First-principles data

According to r2SCAN+rVV10//rev-vdW-DF2, H loss from cyclo[C(CHC)CCHCHCH]* to the surface, giving cyclo[C(CHC)CCCHCH]* + H*, on Ru(0001) (remark: not checked against measurements) has a reaction energy (each species adsorbed separately) of -0.11 eV.